Relaxed structures from a DFT study of the reaction Ti(NMe2)4 → Ti(NMe2)3* + NMe2* (dissociative adsorption) on bare Ge(100), with buckled dimers (p(2×2))

They can include metastable forms and reference structures, such as a clean host or a free molecule. Learned potentials proposed many of the starting structures, and made any amorphous part.

A slab (C8Ge56H40N4Ti), relaxed in r2SCAN+rVV10 with the first 32 atoms held:
109
Lattice="11.3135 0 0 0 11.3135 0 0 0 27.5" pbc="T T F"
H 3.683 0.842 6.007
H 9.322 0.855 6
H 4.815 1.974 6.007
H 10.459 1.992 6
H 0.855 3.665 6
H 6.498 3.683 6.007
H 1.992 4.802 6
H 7.63 4.815 6.007
H 3.665 6.511 6
H 9.34 6.498 6.007
H 4.802 7.649 6
H 10.472 7.63 6.007
H 0.842 9.34 6.007
H 6.511 9.322 6
H 1.974 10.472 6.007
H 7.649 10.459 6
Ge 2.828 0 6.938
Ge 8.485 0 6.938
Ge 0 2.828 6.938
Ge 5.657 2.828 6.938
Ge 2.828 5.657 6.938
Ge 8.485 5.657 6.938
Ge 0 8.485 6.938
Ge 5.657 8.485 6.938
Ge 1.414 1.414 8.352
Ge 7.071 1.414 8.352
Ge 4.243 4.243 8.352
Ge 9.899 4.243 8.352
Ge 1.414 7.071 8.352
Ge 7.071 7.071 8.352
Ge 4.243 9.899 8.352
Ge 9.899 9.899 8.352
Ge 11.303 0.028 9.759
Ge 8.53 2.789 9.764
Ge 2.783 2.868 9.76
Ge 0.009 5.645 9.758
Ge 5.657 5.658 9.765
Ge 2.87 8.445 9.761
Ge 8.434 8.526 9.752
Ge 5.663 11.301 9.756
Ge 4.215 1.423 11.078
Ge 7.108 4.225 11.101
Ge 9.857 7.078 11.063
Ge 1.427 9.89 11.07
Ge 9.932 1.418 11.276
Ge 1.391 4.254 11.265
Ge 4.264 7.043 11.255
Ge 7.047 9.919 11.257
Ge 11.291 8.491 12.402
Ge 5.655 2.81 12.452
Ge 8.528 5.627 12.495
Ge 2.832 11.298 12.482
Ge 2.834 5.643 12.71
Ge 5.674 8.455 12.715
Ge 8.496 11.312 12.698
Ge 11.31 2.863 12.77
Ge 1.366 7.218 13.928
Ge 7.12 1.559 14.038
Ge 4.241 4.075 14.048
Ge 7.255 7.092 14.049
Ge 9.859 9.732 14.018
Ge 1.589 1.459 14.074
Ge 9.802 4.314 14.14
Ge 4.119 9.843 14.064
Ge 5.004 0.662 14.848
Ge 6.393 4.947 14.819
Ge 0.665 10.64 14.8
Ge 10.753 6.392 15.204
Ge 2.297 8.901 15.496
Ge 8.057 3.259 15.646
Ge 3.331 2.353 15.667
Ge 8.886 8.11 15.666
H 1.89 5.008 16.122
H 3.667 6.39 16.14
H 0.528 3.938 16.467
H 5.021 7.364 16.714
C 1.102 4.793 16.846
N 0.231 5.975 17.025
C 4.277 6.611 17.018
H 4.82 5.688 17.288
H 9.775 4.845 17.394
H 11.037 10.265 17.376
H 1.561 4.491 17.793
C 10.409 5.588 17.895
H 10.469 8.689 17.936
H 2.03 10.996 18.028
H 9.794 6.461 18.121
N 3.474 7.08 18.123
Ti 1.593 7.363 18.089
C 11.092 9.547 18.217
N 1.134 9.153 18.483
H 10.777 5.16 18.828
C 1.989 10.254 18.843
H 3.006 9.909 19.029
H 5.005 8.175 19.065
H 10.624 10.028 19.088
C 4.286 7.373 19.285
H 2.676 5.058 19.628
H 4.866 6.493 19.598
H 1.619 10.768 19.74
N 1.25 6.589 19.819
H 3.662 7.689 20.122
C 1.881 5.379 20.302
H 1.161 4.551 20.401
H 11.158 8.017 20.446
C 0.303 7.091 20.79
H 10.813 6.364 20.984
H 2.32 5.537 21.298
H 0.793 7.289 21.756

A slab (C8Ge56H40N4Ti), relaxed in r2SCAN+rVV10 with the first 32 atoms held:
109
Lattice="11.3135 0 0 0 11.3135 0 0 0 27.5" pbc="T T F"
H 3.683 0.842 6.007
H 9.322 0.855 6
H 4.815 1.974 6.007
H 10.459 1.992 6
H 0.855 3.665 6
H 6.498 3.683 6.007
H 1.992 4.802 6
H 7.63 4.815 6.007
H 3.665 6.511 6
H 9.34 6.498 6.007
H 4.802 7.649 6
H 10.472 7.63 6.007
H 0.842 9.34 6.007
H 6.511 9.322 6
H 1.974 10.472 6.007
H 7.649 10.459 6
Ge 2.828 0 6.938
Ge 8.485 0 6.938
Ge 0 2.828 6.938
Ge 5.657 2.828 6.938
Ge 2.828 5.657 6.938
Ge 8.485 5.657 6.938
Ge 0 8.485 6.938
Ge 5.657 8.485 6.938
Ge 1.414 1.414 8.352
Ge 7.071 1.414 8.352
Ge 4.243 4.243 8.352
Ge 9.899 4.243 8.352
Ge 1.414 7.071 8.352
Ge 7.071 7.071 8.352
Ge 4.243 9.899 8.352
Ge 9.899 9.899 8.352
Ge 11.304 0.019 9.756
Ge 8.526 2.789 9.761
Ge 2.777 2.877 9.759
Ge 0.009 5.645 9.763
Ge 5.651 5.661 9.762
Ge 2.874 8.442 9.757
Ge 8.45 8.518 9.759
Ge 5.664 11.304 9.759
Ge 4.214 1.439 11.074
Ge 7.1 4.229 11.093
Ge 9.875 7.078 11.092
Ge 1.432 9.883 11.064
Ge 7.056 9.913 11.246
Ge 9.928 1.411 11.261
Ge 1.389 4.261 11.274
Ge 4.259 7.041 11.259
Ge 0.028 8.472 12.434
Ge 5.648 2.829 12.459
Ge 8.517 5.618 12.496
Ge 2.825 11.311 12.459
Ge 2.822 5.66 12.731
Ge 5.668 8.472 12.7
Ge 8.494 11.312 12.689
Ge 11.304 2.841 12.751
Ge 7.101 1.549 14.028
Ge 7.21 7.07 14.042
Ge 1.414 7.235 14.025
Ge 9.899 9.754 13.992
Ge 4.111 9.863 14.029
Ge 1.567 1.44 14.064
Ge 4.208 4.084 14.066
Ge 9.776 4.255 14.116
Ge 4.974 0.679 14.831
Ge 6.355 4.935 14.849
Ge 0.71 10.603 14.831
Ge 10.734 6.316 15.143
Ge 8.952 8.048 15.514
Ge 8.033 3.227 15.637
Ge 2.411 8.918 15.601
Ge 3.283 2.362 15.666
H 1.444 4.841 16.767
H 9.667 0.059 16.874
H 1.896 6.541 17.013
N 11.127 6.158 17.101
H 10.533 4.122 17.267
C 1.212 5.754 17.33
H 9.222 5.28 17.444
H 8.572 10.126 17.48
H 0.615 0.09 17.605
H 7.515 6.329 17.643
C 10.272 5.104 17.679
C 9.486 10.675 17.706
N 10.62 9.775 17.877
H 6.546 7.727 18.107
Ti 10.251 7.9 18.192
H 1.378 9.962 18.258
C 0.464 10.549 18.284
H 1.368 5.55 18.392
C 7.307 7.016 18.463
H 9.322 11.283 18.608
H 10.398 5.07 18.767
H 1.815 8.055 18.834
N 8.499 7.708 18.891
H 6.87 6.44 19.291
H 0.333 10.966 19.294
H 7.458 9.397 19.625
N 11.307 7.498 19.747
C 1.414 7.781 19.812
C 8.212 8.665 19.946
H 1.974 6.902 20.16
H 9.113 9.212 20.237
H 1.628 8.604 20.508
H 7.827 8.158 20.841
H 9.777 6.704 20.941
C 10.839 6.936 20.995
H 0.067 6.007 21.232
H 11.008 7.625 21.836

A slab (C8Ge56H40N4Ti), relaxed in r2SCAN+rVV10 with the first 32 atoms held:
109
Lattice="11.3135 0 0 0 11.3135 0 0 0 27.5" pbc="T T F"
H 3.683 0.842 6.007
H 9.322 0.855 6
H 4.815 1.974 6.007
H 10.459 1.992 6
H 0.855 3.665 6
H 6.498 3.683 6.007
H 1.992 4.802 6
H 7.63 4.815 6.007
H 3.665 6.511 6
H 9.34 6.498 6.007
H 4.802 7.648 6
H 10.472 7.63 6.007
H 0.842 9.34 6.007
H 6.511 9.322 6
H 1.974 10.472 6.007
H 7.648 10.459 6
Ge 2.828 0 6.938
Ge 8.485 0 6.938
Ge 0 2.828 6.938
Ge 5.657 2.828 6.938
Ge 2.828 5.657 6.938
Ge 8.485 5.657 6.938
Ge 0 8.485 6.938
Ge 5.657 8.485 6.938
Ge 1.414 1.414 8.352
Ge 7.071 1.414 8.352
Ge 4.243 4.243 8.352
Ge 9.899 4.243 8.352
Ge 1.414 7.071 8.352
Ge 7.071 7.071 8.352
Ge 4.243 9.899 8.352
Ge 9.899 9.899 8.352
Ge 11.312 0 9.764
Ge 8.526 2.787 9.76
Ge 2.789 2.875 9.759
Ge 0.012 5.647 9.758
Ge 5.63 5.667 9.759
Ge 2.868 8.44 9.763
Ge 8.444 8.536 9.752
Ge 5.67 11.307 9.756
Ge 4.234 1.442 11.077
Ge 7.082 4.23 11.069
Ge 9.892 7.113 11.063
Ge 1.431 9.862 11.099
Ge 9.928 1.392 11.255
Ge 1.402 4.266 11.264
Ge 4.239 7.038 11.276
Ge 7.052 9.923 11.257
Ge 2.845 0.002 12.449
Ge 8.48 5.678 12.402
Ge 5.674 2.825 12.481
Ge 0.03 8.443 12.494
Ge 0.014 2.822 12.71
Ge 5.659 8.473 12.697
Ge 8.516 11.296 12.714
Ge 2.793 5.661 12.769
Ge 9.753 4.289 13.93
Ge 1.582 1.415 14.045
Ge 7.239 7.111 14.017
Ge 9.878 9.714 14.049
Ge 4.097 9.848 14.034
Ge 7.128 1.536 14.064
Ge 4.196 4.067 14.074
Ge 1.343 7.169 14.137
Ge 4.993 0.65 14.844
Ge 6.331 4.989 14.795
Ge 0.709 10.578 14.82
Ge 10.58 6.217 15.204
Ge 8.07 3.358 15.499
Ge 2.399 8.912 15.644
Ge 3.304 2.322 15.665
Ge 8.861 8.084 15.668
H 10.604 2.015 16.135
H 0.667 3.779 16.108
H 1.732 5.142 16.466
H 9.665 0.636 16.706
C 0.879 4.562 16.839
C 10.401 1.395 17.011
N 11.006 5.427 17.023
H 0.024 0.873 17.272
H 6.713 5.902 17.378
H 0.817 7.2 17.392
H 1.18 4.096 17.782
H 8.292 6.482 17.915
C 0.078 6.563 17.894
N 9.92 2.183 18.121
H 5.999 3.601 18.057
Ti 9.628 4.063 18.095
H 10.517 7.175 18.123
C 7.438 5.861 18.213
N 7.838 4.511 18.496
H 0.51 6.196 18.825
C 6.741 3.655 18.869
H 8.836 0.64 19.057
H 7.092 2.643 19.068
H 6.963 6.342 19.08
C 9.638 1.358 19.277
H 10.522 0.776 19.576
H 0.634 2.99 19.617
H 6.228 4.035 19.764
N 10.404 4.402 19.824
H 9.328 1.973 20.122
C 0.311 3.781 20.295
H 1.133 4.508 20.391
H 8.962 5.783 20.47
C 9.901 5.341 20.802
H 10.617 6.157 20.985
H 0.164 3.337 21.291
H 9.726 4.848 21.769

A slab (C8Ge56H40N4Ti), relaxed in r2SCAN+rVV10 with the first 32 atoms held:
109
Lattice="11.3135 0 0 0 11.3135 0 0 0 27.5" pbc="T T F"
H 3.683 0.842 6.007
H 9.322 0.855 6
H 4.815 1.974 6.007
H 10.459 1.992 6
H 0.855 3.665 6
H 6.498 3.683 6.007
H 1.992 4.802 6
H 7.63 4.815 6.007
H 3.665 6.511 6
H 9.34 6.498 6.007
H 4.802 7.649 6
H 10.472 7.63 6.007
H 0.842 9.34 6.007
H 6.511 9.322 6
H 1.974 10.472 6.007
H 7.649 10.459 6
Ge 2.828 0 6.938
Ge 8.485 0 6.938
Ge 0 2.828 6.938
Ge 5.657 2.828 6.938
Ge 2.828 5.657 6.938
Ge 8.485 5.657 6.938
Ge 0 8.485 6.938
Ge 5.657 8.485 6.938
Ge 1.414 1.414 8.352
Ge 7.071 1.414 8.352
Ge 4.243 4.243 8.352
Ge 9.899 4.243 8.352
Ge 1.414 7.071 8.352
Ge 7.071 7.071 8.352
Ge 4.243 9.899 8.352
Ge 9.899 9.899 8.352
Ge 11.31 0.014 9.758
Ge 8.53 2.787 9.762
Ge 2.776 2.879 9.755
Ge 0.004 5.648 9.768
Ge 5.644 5.67 9.755
Ge 2.868 8.445 9.764
Ge 8.45 8.513 9.757
Ge 5.67 11.302 9.756
Ge 4.214 1.438 11.059
Ge 7.107 4.25 11.073
Ge 9.883 7.095 11.106
Ge 1.424 9.879 11.086
Ge 7.057 9.903 11.242
Ge 9.934 1.403 11.263
Ge 1.393 4.264 11.271
Ge 4.25 7.035 11.262
Ge 5.652 2.852 12.414
Ge 2.84 0.001 12.456
Ge 8.519 5.618 12.494
Ge 0.029 8.472 12.482
Ge 0.01 2.83 12.747
Ge 2.796 5.676 12.743
Ge 5.671 8.458 12.695
Ge 8.525 11.27 12.682
Ge 7.062 1.497 13.921
Ge 4.188 4.069 14.036
Ge 4.087 9.819 14.018
Ge 1.581 1.42 14.064
Ge 9.848 4.311 14.093
Ge 7.254 7.11 14.051
Ge 1.352 7.193 14.079
Ge 9.872 9.715 14.07
Ge 4.968 0.627 14.794
Ge 6.283 5.019 14.814
Ge 0.703 10.588 14.844
Ge 10.698 6.294 15.324
Ge 7.991 3.269 15.369
Ge 2.397 8.894 15.626
Ge 3.321 2.335 15.661
Ge 8.879 8.074 15.708
H 1.149 4.2 16.184
H 2.113 5.611 16.658
H 0.107 1.995 16.798
H 7.54 11.222 16.814
C 1.24 4.991 16.933
H 5.77 11.142 16.884
N 0.007 5.748 17.02
H 10.648 10.975 17.26
H 10.52 3.348 17.5
C 6.687 11.282 17.499
C 10.859 2.32 17.687
Ti 8.112 2.366 17.84
H 0.956 7.489 17.833
N 9.74 1.433 17.945
H 1.468 4.515 17.896
C 0.118 6.797 18.022
H 6.079 4.038 18.07
H 10.511 7.383 18.065
C 10.14 0.065 18.153
N 6.65 1.221 18.209
H 6.899 5.602 18.204
H 6.73 10.416 18.175
H 9.28 10.744 18.364
H 4.569 1.283 18.52
H 0.244 2.343 18.535
C 6.766 4.626 18.693
N 8.039 3.945 18.851
H 0.282 6.345 19.009
H 10.848 11.298 18.989
C 5.508 1.329 19.089
H 9.167 5.687 19.169
H 5.535 2.27 19.638
C 8.992 4.704 19.623
H 9.946 4.18 19.676
H 6.275 4.791 19.661
H 5.5 0.507 19.817
H 8.627 4.862 20.647

A slab (C8Ge56H40N4Ti), relaxed in r2SCAN+rVV10 with the first 32 atoms held:
109
Lattice="11.3135 0 0 0 11.3135 0 0 0 27.5" pbc="T T F"
H 3.683 0.842 6.007
H 9.322 0.855 6
H 4.815 1.974 6.007
H 10.459 1.992 6
H 0.855 3.665 6
H 6.498 3.683 6.007
H 1.992 4.802 6
H 7.63 4.815 6.007
H 3.665 6.511 6
H 9.34 6.498 6.007
H 4.802 7.649 6
H 10.472 7.63 6.007
H 0.842 9.34 6.007
H 6.511 9.322 6
H 1.974 10.472 6.007
H 7.649 10.459 6
Ge 2.828 0 6.938
Ge 8.485 0 6.938
Ge 0 2.828 6.938
Ge 5.657 2.828 6.938
Ge 2.828 5.657 6.938
Ge 8.485 5.657 6.938
Ge 0 8.485 6.938
Ge 5.657 8.485 6.938
Ge 1.414 1.414 8.352
Ge 7.071 1.414 8.352
Ge 4.243 4.243 8.352
Ge 9.899 4.243 8.352
Ge 1.414 7.071 8.352
Ge 7.071 7.071 8.352
Ge 4.243 9.899 8.352
Ge 9.899 9.899 8.352
Ge 11.308 0.005 9.76
Ge 8.52 2.795 9.755
Ge 2.793 2.868 9.758
Ge 0.008 5.651 9.763
Ge 5.642 5.669 9.759
Ge 2.879 8.435 9.761
Ge 8.443 8.529 9.758
Ge 5.666 11.297 9.762
Ge 4.233 1.436 11.082
Ge 7.084 4.226 11.079
Ge 9.86 7.083 11.085
Ge 1.44 9.871 11.08
Ge 9.916 1.402 11.246
Ge 1.415 4.276 11.253
Ge 4.265 7.051 11.276
Ge 7.039 9.901 11.269
Ge 2.824 0.01 12.461
Ge 5.63 2.859 12.459
Ge 8.418 5.705 12.463
Ge 11.301 8.484 12.457
Ge 0.007 2.84 12.682
Ge 2.852 5.639 12.744
Ge 8.488 11.312 12.697
Ge 5.675 8.456 12.758
Ge 1.556 1.464 14.045
Ge 7.028 1.508 14.016
Ge 9.798 4.306 13.964
Ge 1.459 7.24 14.043
Ge 9.857 9.75 14.048
Ge 4.085 9.86 14.048
Ge 4.315 4.133 14.074
Ge 7.165 7.005 14.126
Ge 4.895 0.692 14.845
Ge 10.627 6.409 14.831
Ge 0.672 10.646 14.814
Ge 7.843 3.468 15.271
Ge 6.045 5.234 15.483
Ge 3.272 2.423 15.616
Ge 8.906 8.05 15.639
Ge 2.355 8.969 15.63
H 8.997 0.955 16.292
H 10.42 2.022 16.307
H 1.895 4.814 16.545
H 2.948 6.235 16.549
C 9.472 1.781 16.826
N 8.573 2.918 16.914
H 10.112 4.382 17.173
C 2.379 5.556 17.198
C 9.183 4.007 17.65
H 6.302 8.78 17.584
H 8.486 4.844 17.74
H 1.594 6.159 17.679
H 9.729 1.433 17.833
Ti 5.012 5.539 17.976
H 7.051 7.233 17.956
H 5.339 2.926 18.213
N 3.247 4.924 18.166
C 6.313 7.962 18.316
H 3.903 9.142 18.341
H 2.096 3.193 18.465
N 5.006 7.353 18.453
H 9.452 3.67 18.658
H 6.966 2.74 18.856
C 2.559 4.007 19.04
H 3.04 7.759 19.029
C 4.009 8.253 18.977
C 5.985 3.181 19.064
N 6.072 4.623 19.227
H 6.677 8.362 19.274
H 1.763 4.523 19.595
H 3.253 3.573 19.759
H 5.556 2.709 19.959
H 4.284 8.592 19.986
H 7.883 4.654 20.298
C 6.853 5.027 20.368
H 6.884 6.114 20.442
H 6.424 4.631 21.298

A slab (C8Ge56H40N4Ti), relaxed in r2SCAN+rVV10 with the first 32 atoms held:
109
Lattice="11.3135 0 0 0 11.3135 0 0 0 27.5" pbc="T T F"
H 3.683 0.842 6.007
H 9.322 0.855 6
H 4.815 1.974 6.007
H 10.459 1.992 6
H 0.855 3.665 6
H 6.498 3.683 6.007
H 1.992 4.802 6
H 7.63 4.815 6.007
H 3.665 6.511 6
H 9.34 6.498 6.007
H 4.802 7.649 6
H 10.472 7.63 6.007
H 0.842 9.34 6.007
H 6.511 9.322 6
H 1.974 10.472 6.007
H 7.649 10.459 6
Ge 2.828 0 6.938
Ge 8.485 0 6.938
Ge 0 2.828 6.938
Ge 5.657 2.828 6.938
Ge 2.828 5.657 6.938
Ge 8.485 5.657 6.938
Ge 0 8.485 6.938
Ge 5.657 8.485 6.938
Ge 1.414 1.414 8.352
Ge 7.071 1.414 8.352
Ge 4.243 4.243 8.352
Ge 9.899 4.243 8.352
Ge 1.414 7.071 8.352
Ge 7.071 7.071 8.352
Ge 4.243 9.899 8.352
Ge 9.899 9.899 8.352
Ge 11.303 0.009 9.753
Ge 8.528 2.784 9.765
Ge 2.781 2.881 9.759
Ge 0.01 5.645 9.761
Ge 5.646 5.66 9.755
Ge 2.872 8.443 9.764
Ge 8.449 8.525 9.757
Ge 5.663 11.308 9.763
Ge 4.212 1.442 11.08
Ge 7.082 4.219 11.082
Ge 9.879 7.088 11.082
Ge 1.41 9.867 11.076
Ge 9.934 1.394 11.262
Ge 1.399 4.269 11.272
Ge 4.267 7.039 11.259
Ge 7.059 9.919 11.253
Ge 2.798 0.006 12.439
Ge 8.493 5.635 12.448
Ge 5.66 2.815 12.482
Ge 0.035 8.437 12.468
Ge 11.307 2.839 12.729
Ge 2.828 5.674 12.738
Ge 5.668 8.482 12.702
Ge 8.501 11.303 12.713
Ge 9.75 4.265 14.021
Ge 7.221 7.069 14.038
Ge 9.929 9.754 14.026
Ge 4.085 9.886 13.991
Ge 1.576 1.464 14.063
Ge 7.142 1.559 14.072
Ge 4.212 4.093 14.069
Ge 1.41 7.201 14.076
Ge 4.995 0.684 14.792
Ge 0.737 10.627 14.843
Ge 6.36 4.937 14.851
Ge 10.803 6.126 15.219
Ge 9.064 7.932 15.474
Ge 8.085 3.291 15.639
Ge 2.42 8.929 15.622
Ge 3.321 2.348 15.659
H 5.443 8.723 16.137
H 6.713 9.911 16.449
H 11.115 3.474 16.451
H 1.455 4.098 16.66
C 5.92 9.317 16.929
C 0.415 4.171 17.027
N 11.194 5.517 16.953
H 10.579 11.237 17.223
H 5.165 10.015 17.322
H 1.74 6.463 17.421
H 8.318 1.037 17.476
C 0.687 6.421 17.748
H 0.282 7.435 17.707
H 5.001 6.956 17.852
Ti 8.327 8.644 17.929
N 6.463 8.464 17.964
H 10.812 9.647 17.968
H 0.42 3.83 18.07
C 10.301 10.611 18.09
H 8.033 6.035 18.198
N 8.867 10.434 18.17
C 8.145 0.36 18.325
H 7.074 0.171 18.402
C 5.475 7.622 18.589
H 0.684 6.094 18.796
H 9.53 5.491 18.925
H 4.675 8.225 19.038
H 10.704 11.093 18.991
C 8.671 6.152 19.084
H 8.464 0.889 19.233
N 9.089 7.536 19.236
H 5.931 7.015 19.369
H 8.101 5.81 19.959
H 10.808 7.161 20.394
C 9.899 7.776 20.403
H 10.192 8.825 20.452
H 9.346 7.532 21.321

A slab (C8Ge56H40N4Ti), relaxed in r2SCAN+rVV10 with the first 32 atoms held:
109
Lattice="11.3135 0 0 0 11.3135 0 0 0 27.5" pbc="T T F"
H 3.683 0.842 6.007
H 9.322 0.855 6
H 4.815 1.974 6.007
H 10.459 1.992 6
H 0.855 3.665 6
H 6.498 3.683 6.007
H 1.992 4.802 6
H 7.63 4.815 6.007
H 3.665 6.511 6
H 9.34 6.498 6.007
H 4.802 7.648 6
H 10.472 7.63 6.007
H 0.842 9.34 6.007
H 6.511 9.322 6
H 1.974 10.472 6.007
H 7.648 10.459 6
Ge 2.828 0 6.938
Ge 8.485 0 6.938
Ge 0 2.828 6.938
Ge 5.657 2.828 6.938
Ge 2.828 5.657 6.938
Ge 8.485 5.657 6.938
Ge 0 8.485 6.938
Ge 5.657 8.485 6.938
Ge 1.414 1.414 8.352
Ge 7.071 1.414 8.352
Ge 4.243 4.243 8.352
Ge 9.899 4.243 8.352
Ge 1.414 7.071 8.352
Ge 7.071 7.071 8.352
Ge 4.243 9.899 8.352
Ge 9.899 9.899 8.352
Ge 11.302 0.011 9.754
Ge 8.524 2.785 9.762
Ge 2.789 2.875 9.762
Ge 0.021 5.646 9.757
Ge 5.645 5.663 9.754
Ge 2.861 8.446 9.764
Ge 8.45 8.521 9.759
Ge 5.66 11.31 9.759
Ge 4.225 1.442 11.09
Ge 7.079 4.218 11.08
Ge 9.886 7.078 11.076
Ge 1.409 9.877 11.087
Ge 7.051 9.92 11.246
Ge 9.929 1.393 11.259
Ge 1.409 4.272 11.271
Ge 4.254 7.04 11.253
Ge 8.522 5.61 12.429
Ge 2.816 0 12.452
Ge 5.64 2.841 12.486
Ge 0.008 8.457 12.47
Ge 8.463 0.013 12.711
Ge 11.305 2.847 12.712
Ge 5.652 8.484 12.687
Ge 2.843 5.666 12.752
Ge 7.199 7.005 13.934
Ge 1.577 1.481 14.042
Ge 9.746 4.237 14.031
Ge 9.885 9.782 14.038
Ge 4.107 9.893 14.025
Ge 7.139 1.61 14.069
Ge 4.266 4.103 14.08
Ge 1.405 7.217 14.053
Ge 5.006 0.708 14.798
Ge 0.703 10.665 14.821
Ge 6.328 5.029 15.139
Ge 10.81 6.12 15.18
Ge 9.044 7.879 15.379
Ge 3.314 2.361 15.644
Ge 2.352 8.979 15.58
Ge 8.129 3.263 15.694
H 4.737 7.497 15.98
H 3.771 6.064 16.316
H 0.249 3.61 16.436
H 1.72 4.558 16.73
C 4.585 6.688 16.706
H 7.466 11.049 16.789
N 5.821 5.913 16.883
C 0.672 4.41 17.049
N 11.18 5.61 16.951
Ti 7.138 7.579 17.11
H 5.016 10.802 17.234
H 8.534 9.804 17.447
H 1.423 6.962 17.532
N 6.473 9.304 17.453
C 7.556 10.278 17.567
H 4.735 4.308 17.726
H 4.256 7.113 17.66
H 11.077 7.552 17.74
H 4.375 9.217 17.659
C 0.395 6.661 17.797
C 5.211 9.893 17.825
H 8.569 5.343 17.893
H 6.48 4.266 18.026
C 5.615 4.922 17.952
H 0.699 4.056 18.088
H 7.526 10.772 18.546
H 0.417 6.323 18.843
N 7.918 7.161 18.762
H 5.459 5.427 18.911
C 8.552 5.859 18.859
H 5.223 10.198 18.881
H 9.595 5.954 19.172
H 8.028 5.224 19.585
H 7.482 8.853 19.916
C 8.005 7.903 19.998
H 9.052 8.098 20.266
H 7.559 7.331 20.824
